Calculated properties

Pd$_2$Sc$_3$ (space group P4/mbm, #127) by DFT (LDA) -> average DOS within approximately ±0.2 eV of the Fermi level 1.085 states/eV per atom
Pt$_8$Te (space group I4/mmm, #139), V$_{Pt}^{0}$ center (next to 11 Pt and 1 Te), 27-atom simulation cell, Pt-rich chemical potentials by DFT (LDA) (remark: doubtful: it includes the strain energy of another functional's geometry) -> energy of formation 1.08 eV
AsTeU (space group P4/nmm, #129), (100)-oriented surface, 6.1 Å thick film by DFT-r2SCAN (remark: doubtful: the cell isn't fully relaxed) -> magnetic moment per atom 0.78 μB/atom
BiGaSe$_3$ (space group P2$_1$/m, #11), (001)-oriented surface, 20.0 Å thick film by SOGGA -> ionization energy 4.39 eV
CN$_5$Ti$_6$ (space group P$\bar{3}$m1, #164), P$_{N}$ center (site 3 of 3), 1/20 substitution by GAM (remark: doubtful: it includes the strain energy of another functional's geometry) -> energy of substitution 2.88 eV
BaSn$_5$Te$_6$ (space group C2/m, #12), (010)-oriented surface, 13.6 Å thick film by DFT-HSE06 -> E$_{vac}$ − E$_{CBM}$ 4.20 eV
Ru4CoAl5 (space group P4/mmm), (110) surface, 8.3 Å film by HSE12 -> work function φ 4.86 eV
eta-AuSn$_4$ (space group Ccce, #68) by DFT-r2SCAN -> average DOS within approximately ±0.2 eV of the Fermi level 0.405 states/eV per atom
Al$_2$Mo$_3$Ti$_3$ (space group R32, #155), (10$\bar{1}$0)-oriented surface, 10.2 Å thick film by SevenNet-0 (machine-learned potential) -> surface energy σ 2.07 J/m^2
MgPb$_2$Se$_4$Sn (space group C2/m, #12), (010)-oriented surface, 6.3 Å thick film by DFT-HSE06 (remark: doubtful: the run may have ended in a false, metastable or unconverged electronic or spin state) -> work function φ 4.26 eV
AlCOY (space group R$\bar{3}$m, #166), (11$\bar{2}$0)-oriented surface, 3.4 Å thick film by DFT (LDA) -> ionization energy 3.66 eV
Ti3In (space group Pm-3n), neutral In vacancy, 32-atom cell by DFT-PBEsol -> average DOS within approximately ±0.4 eV of the Fermi level 1.435 states/eV per atom
Hf$_4$SSe$_4$Te$_3$ (space group P1, #1) by optB88-vdW -> average DOS within approximately ±0.4 eV of the Fermi level 0.195 states/eV per atom
Br$_6$Cs$_2$TiTl (space group I4/mmm, #139) by PBE0 (remark: doubtful) -> calculated widest gap in the density of states around E$_F$ 3.300 eV, calculated highest occupied to lowest unoccupied eigenvalue gap 3.300 eV
CuGa$_3$P$_2$Se$_2$ (space group P$\bar{4}$m2, #115), Si$_{P}$ center, 25% Si substitution by DFT-PBEsol -> calculated widest gap in the density of states around E$_F$ 0.604 eV, calculated highest occupied to lowest unoccupied eigenvalue gap 0.000 eV
FrLuSe$_2$ (space group R$\bar{3}$m, #166), (11$\bar{2}$0)-oriented surface, 10.3 Å thick film by HSE12s (remark: doubtful: it includes the strain energy of another functional's geometry) -> surface energy σ 0.46 J/m^2
Au$_5$Ni$_3$PtSc$_9$ (space group Cm, #8), distant pair by DFT-r2SCAN -> shortest Pt–Pt distance 4.547 Å
Ag$_4$In$_4$S$_3$Se$_5$ (space group P1, #1) by MACE-MPA-0 (machine-learned potential) -> formation enthalpy -0.44 eV per atom
MoSi2-type AlAu$_2$, Ge$_{Al}$ center, 1/16 substitution by DFT-HSE06 -> average DOS within approximately ±0.4 eV of the Fermi level 0.200 states/eV per atom
SrScPO (space group Pmc21), neutral Sr vacancy, 32-atom cell by DFT-r2SCAN -> largest displacement of a host atom 0.491 Å
Au$_3$V (space group I4/mmm, #139), Au$_{V}^{0}$ center, periodic cell with 32 atoms by DFT (LDA) -> average DOS within approximately ±0.4 eV of the Fermi level 0.818 states/eV per atom, electron spin polarization in an energy window around E$_F$ 12.13 %, total spin moment per cell 3.041 μB, largest local magnetic moment (spin contribution) 2.051 μB
InSe$_2$V (space group P$\bar{6}$m2, #187), (11$\bar{2}$0)-oriented surface, 8.2 Å thick film by DFT-HSE06 -> work function φ 4.78 eV
D022 Ni$_3$Ta, (100)-oriented surface, 3.6 Å thick film by DFT-r2SCAN -> average DOS within approximately ±0.2 eV of the Fermi level 1.300 states/eV per atom
AlNO$_2$Zn$_2$ (space group Cmc2$_1$, #36) by DFT-r2SCAN -> lattice parameter a 9.462 Å, unit-cell parameter b 5.530 Å, c-axis length 5.169 Å
AgBiSn$_2$ (space group P2$_1$/m, #11), (001)-oriented surface, 11.1 Å thick film by DFT-HSE06 (remark: doubtful: it includes the strain energy of another functional's geometry) -> surface energy σ 0.35 J/m^2
ordered Hf$_{0.5}$Zr$_{0.5}$S$_3$ (space group Pm, #6) by rev-vdW-DF2 -> B$_0$ 43 GPa
YMoO4 (space group I41/amd) by HISS -> largest local magnetic moment (spin contribution) 0.543 μB
AlI$_4$Tl (space group P2$_1$/c, #14), Cu$_{i}^{0}$ center, periodic cell with 24 atoms by DFT-r2SCAN -> largest displacement of a host atom 0.412 Å
Br$_5$Na$_2$Tl$_3$ (space group C2/m, #12) by DFT-r2SCAN -> formation enthalpy -1.38 eV per atom
Al$_2$O$_7$Si$_2$ (space group P2$_1$/c, #14) by DFT-PBEsol -> lowest optical phonon frequency at Γ (imaginary shown as negative) 129.2 1/cm
Ta2Pt9Ni (space group P4/mmm), neutral Pt-on-Ta antisite, 24-atom cell by DFT-r2SCAN -> average DOS within approximately ±0.4 eV of the Fermi level 0.795 states/eV per atom, electron spin polarization in an energy window around E$_F$ -20.90 %, total spin moment per cell 4.252 μB, largest local magnetic moment (spin contribution) 1.193 μB
BaSb$_2$Zn$_2$ (space group P$\bar{3}$m1, #164), (11$\bar{2}$0)-oriented surface, 9.1 Å thick film by DFT-HSE06 -> ionization energy 3.82 eV